Computed values

| Crystal | Symmetry | Functional | Remark | Mixing energy relative to CuNiS2 and CuNiSe2 in the P3m1 structure [meV per atom] |
|---|---|---|---|---|
| trigonal Cu3Ni3SeS5 | P3m1 | PBE | doubtful: it includes the strain energy of another functional's geometry | 14.05 |